Computed values

When the Ti-S pair (Ti on Cu's site and S on Cu's site) in Cu [Fm-3m] (108-site supercell) is calculated with PBEsol on rescaled r²SCAN geometries (remark: not checked against measurements; only an order of magnitude, with no vibrational entropy), the log10 of the equilibrium association constant K = [XY]/([X][Y]) in dilute solution at 100 °C (pair and free-solute concentrations per host atom) is 5.6 and the log10 of the equilibrium association constant K = [XY]/([X][Y]) in dilute solution at 400 °C (pair and free-solute concentrations per host atom) is 3.6.